Computed values

With PBEsol, we obtain for a neutral tin vacancy defect (VSn) (site 1 of 2) in Mg1 O6 Sn2 Zn1 (R3, rhombohedral) (40-atom cell) a mean outward relaxation of the nearest neighbours around the defect of 0.205 Å and a largest displacement magnitude among host-lattice atoms of 0.281 Å.
With PBE, we obtain for a neutral As vacancy in zinc-blende GaAs (F-43m) (54-atom cell) a mean outward relaxation of the nearest neighbours around the defect of -0.126 Å and a largest displacement magnitude among host-lattice atoms of 0.483 Å.